{"formula": "InGaAs₂ (001) (P-4m2) [zincblende (100)] on top of Ga₂AsP (100) (P-4m2) [zincblende (110)]", "xc": "r2SCAN+rVV10 with HSE06 band edges", "valence offset (film less substrate) [eV]": -0.0414, "conduction offset (film less substrate) [eV]": -1.24}